Formula & Space group & Method & Remark & Result \\
\hline
GdSn3 & Pm-3m & DFT (PBEsol) & not the ground state; doubtful & mean Fermi velocity 5.268 10⁵ m/s \\
Cu8Ti3 & C2/m & r2SCAN meta-GGA & - & formation energy -0.05 eV/atom \\
Ga2AlBN4 & Pm & DFT-LDA & - & mean electron effective mass 0.34 m_e \\
V3PbC & Cmcm & LAK & - & theoretical band gap 0.00 eV \\